Computed values

| Compound | Symmetry | Method | Calculated band gap [eV] |
|---|---|---|---|
| Ti2Co3Ir2Pt | C2/m | PBEsol+DMFT | 0.00 |
| orthorhombic Au-Cu compound AuCu₅ | Cmmm | hybrid DFT (HSE06) | 0.00 |
| orthorhombic V-Pt compound VPt₃ | Pmmn | DFT (PBEsol) | 0.00 |
| monoclinic lanthanum tantalum niobium oxide (La₂TaNbO₈) | C2 | GW (G₀W₀@HSE06) | 5.95 |